Computed values

formula	symmetry	system	functional	remark	result
bare TiN(100)	-	reaction [C4H9O3P]H* + MoF6 → [C4H9O3P]MoF5* + HF at a full inhibitor layer of butylphosphonic acid (bound by BuPO3H2 → PC4H10O3* + ½ H2; 5.6 per nm²), less one molecule per cell,, 1.78 nm² cell	optB88-vdW//r²SCAN+rVV10	not checked against measurements; from a constrained structure, not a true saddle; the top may be a constrained point on the way into the layer	ΔE‡ relative to the separated reactants -1.36 eV
4H-SiC	P63mc	B on Si's site next to O on C's site, 4H polytype, charge 0, spin 1/2, on the hexagonal site of C and the quasi-cubic site of Si, about Cs symmetry, nucleus: C with 4 Si at 1.88 to 1.90 Å, 4.4 Å from the atom with the most spin, mean of 2 alike	r²SCAN on HSE06 geometries	in a test radical the isotropic part was over 25% off the all-electron value	¹³C Fermi contact term a 25.1 MHz; ¹³C anisotropic hyperfine parameter b (A∥ = a + 2b) 0.89 MHz
antipolar orthorhombic (Pbca) HfO2 doped with 25 cat.% Ce	-	cell and ions relaxed to zero stress, single Hf24Ce8O64 SQS cell	DFT-LDA	not checked against measurements	energy relative to the polar orthorhombic Pca2_1 phase -0.4 meV per formula unit
amorphous oxide of In and Zn in the atomic ratio 1:2	-	In atom (bonded to 5 O; 2.71 Å from the defect) at interstitial H (charge +1; as a hydroxyl; nearest metals Zn at 2.5 Å, In at 2.5 Å, In at 2.7 Å, In at 2.7 Å and In at 2.8 Å)	r2SCAN meta-GGA	not checked against measurements; a learned potential made the glass; without the cell's charged background, about 0.2 eV higher per unit of positive charge; with the core hole its sign may differ	initial-state In 1s binding energy relative to the average for indium in the defect-free film 0.38 eV; initial-state indium 1s core-electron binding energy minus that of the same atom without the defect 0.13 eV